First-principles data

| Formula | Symmetry | Case | Theory | Surface energy σ [J m⁻²] |
|---|---|---|---|---|
| CrIr3 | Pm-3m, cubic | (110) facet | r2SCAN | 3.04 |
| Heusler Ni2MnSb | - | (111) facet | r2SCAN | 1.27 |
| half-Heusler MgCuSb | F-43m, cubic | (331) facet | r2SCAN | 0.94 |
| BaNi8As4 | I4/m, tetragonal | (101) facet, NSP calculation | r2SCAN | 1.31 |